Calculated properties

Li2H2Zn2C2SeO7 [Cm] (distant pair) was studied in r2SCAN, where its pair association energy (negative favors association) equals -0.312 eV. A 2D sheet of InGa2TeSe2 [Cm] (1-layer) was studied in r2SCAN+D3(BJ), where its energy of cleavage equals 0.26 J m-2. A Hf substitutional on Ti (HfTi) in beta-dialuminium titanium pentaoxide [Cmcm] (1 of 6 replaced) was studied in PBEsol+DMFT, where its largest long-lived d-shell local moment in the paramagnetic state equals 0.011 Bohr magnetons and its largest instantaneous d-shell magnetic moment equals 1.176 Bohr magnetons. A neutral missing Ta atom (VTa) in TaAgS2 [P63/mmc] (supercell of 32 atoms) was studied in HSE06, where its theoretical energy of the lowest unoccupied state relative to the highest occupied state equals 0.000 eV and its largest local magnetic moment (spin contribution) equals 0.144 Bohr magnetons. The (010) surface of HfNb3C2N2 [Cm] (4.6 Å film) was studied in PBEsol, where its work function equals 3.88 eV. Within HSE06, the (001) surface of Sc2Se3 [Fddd] (5.7 Å film) is found to have a theoretical minimum direct energy gap of 2.167 eV. When bulk Sc2Se3 (Fddd) is measured, the band gap is 2.13 eV. Within TASK, the (100) surface of KCaAs [P4/nmm] (12.7 Å film) is found to have an EA of 0.52 eV. Within optB86b-vdW, the (110) surface of Nb2MoZn [P4/mmm] (4.6 Å film) (remark: doubtful: it includes the strain energy of another functional's geometry) is found to have a surface energy γ of 2.35 J m-2. SrFe2O6 [P-31m] was studied in HSE06, where its theoretical VBM–CBM gap equals 2.42 eV. A film, in (110) orientation, of BeSnSb2 (around 11 Å in thickness, indices relative to the ordered structure's axes) was studied in HISS, where its valence band maximum below the vacuum level equals 5.01 eV. A neutral missing C atom (VC) (3-fold site) in CoC4N2H8O4 [C2/m] (38-atom cell, chemical potentials of the pure elements) was studied in r2SCAN (remark: doubtful: it includes the strain energy of another functional's geometry), where its E_form equals 4.84 eV. Within r2SCAN, NbPt2 [I4/mmm] is found to have an a-axis length of 3.400 Å, a cell parameter along the c axis of 8.424 Å, a crystallographic density Dx of 16.47 g/cm^3, a mean nearest-neighbour distance of 2.749 Å and a minimum nearest-neighbour distance of 2.739 Å. Within HSE06+D3(BJ), a neutral He interstitial in InSbCl6 [P312] (24-atom cell, from the pure elements) (remark: doubtful: it includes the strain energy of another functional's geometry) is found to have an E_form of 0.20 eV. Within PBEsol, a neutral O vacancy in GdSnO [P4/nmm] (24-atom cell) is found to have a mean outward NN displacement Δr around the defect of 0.110 Å and a maximum host-atom displacement of 0.113 Å. Rb2NiCl5 [I4mm] was studied in PET-OMat-S (machine-learned potential), where its bulk modulus B equals 11 GPa. Sr substituting for Ca in CaCuIn2 [Cmcm] (1 in 8) was studied in r2SCAN+SOC, where its N(E) within ~0.4 eV of EF equals 0.315 states/eV per atom. Within r2SCAN+SOC, a neutral W vacancy in WNi6Ga [P4/mmm] (32-atom cell, from the pure elements) is found to have an E_form of 0.93 eV. Within r2SCAN, VNbO4 [Cmm2] is found to have a net magnetic moment μ of 0.32 μB/atom. FePt2Au [P4/mmm] was studied in r2SCAN, where its N(E) within ~0.2 eV of EF equals 0.499 states/eV per atom, its ⟨vF⟩ equals 5.883 10⁵ m/s, its spin polarisation in the vicinity of the Fermi level equals -41.71 % and its largest local magnetic moment (spin contribution) equals 3.396 Bohr magnetons. Within LDA, a film, in (111) orientation, of CmPd3 (thickness ca. 7 Å, Cm → Zr substitution at the outermost Cm positions) is found to have a N(E) within ~0.2 eV of EF of 0.508 states/eV per atom, a spin polarisation in the vicinity of the Fermi level of 1.90 % and a largest local magnetic moment (spin contribution) of 6.525 Bohr magnetons. Within HSE06, a Gd substitutional on Ti (GdTi) (6-fold site) in α-Ti3C2Si (1 of 24 replaced) is found to have a N(E) within ~0.4 eV of EF of 0.251 states/eV per atom, a spin polarisation in the vicinity of the Fermi level of -0.14 %, a total spin moment per cell of 7.275 Bohr magnetons and a largest local magnetic moment (spin contribution) of 6.924 Bohr magnetons. A neutral missing Ni atom (VNi) (9-fold site) in HfNiAl [P-62m] (supercell of 27 atoms) was studied in PBEsol, where its N(E) within ~0.4 eV of EF equals 0.554 states/eV per atom. Within r2SCAN, VCr2 [Fd-3m] is found to have an a-axis length of 6.650 Å, a crystallographic density Dx of 6.999 g/cm^3, a mean nearest-neighbour distance of 2.486 Å and an average bond length from V to its 16 closest atoms of 2.788 Å. An Ag substitutional on Au (AgAu) (site 2 of 3) in Sr2Au4ZnAl3 [P-4m2] (25% Ag-doped) was studied in AM05, where its N(E) within ~0.4 eV of EF equals 0.505 states/eV per atom. Mo substituting for Mn in TaMnCo2 [Fm-3m] (1 in 8) was studied in r2SCAN+rVV10, where its ΔE_sub equals 1.18 eV. Within WC, BaLaZn2Si2 [P-3m1] is found to have a N(E) within ~0.2 eV of EF of 0.616 states/eV per atom. Within r2SCAN, N substituting for S (site 2 of 4) in HfTiS2Se2 [P3m1] (1 in 12) (remark: doubtful: it includes the strain energy of another functional's geometry) is found to have a ΔE_sub of 1.18 eV. Within HSEsol, a (100) slab of Zr4Ru [I4/m] (11.7 Å thick) is found to have a theoretical VBM–CBM gap of 0.00 eV. A neutral Se interstitial (Se_i) in PbCd5S3Se3 [Cm] (36-atom cell, chemical potentials of the pure elements) was studied in BEEF-vdW (remark: doubtful: it includes the strain energy of another functional's geometry), where its E_form equals 1.17 eV. MgZr2Rh [P4mm] was studied in r2SCAN, where its N(E) within ~0.2 eV of EF equals 0.453 states/eV per atom and its ⟨vF⟩ equals 3.990 10⁵ m/s. BaIrS2 [Cmcm] was studied in mBEEF, where its N(E) within ~0.4 eV of EF equals 0.471 states/eV per atom. Within vdW-DF2, a (010) slab of CuVO3 [Cm] (9.4 Å thick) (remark: doubtful: the gap is so narrow that the bands may be crossed or inverted) is found to have a theoretical VBM–CBM gap of 0.14 eV.